1. shorted metal-insulator-metal capacitor with MoSi2(110) electrodes and a wurtzite AlN(0001) dielectric, 8 cation planes thick, tetragonal MoSi2 strained to fit the film, abrupt single-domain model, polarized from bottom to top, with one N moved from the film's outermost layer into the electrode at the top interface, one per 75 Å², neutral cell: PBEsol on r2SCAN+rVV10 geometries (remark: not checked against measurements; an electrode reconstructed; includes the electrode's rearranging) energy change on moving that nitrogen atom into the electrode 4.27 eV